α-quartz SiO2 (P3221), B on O's site by r²SCAN (remark: this charge state isn't settled) → nearest-neighbor B-Si distance (charge state -1) 1.86 angstrom, distance of the B atom from the lattice site, charge -1 0.39 angstrom, nearest-neighbor B-Si distance (charge state -2) 1.89 angstrom, distance of the B atom from the lattice site, charge -2 0.51 angstrom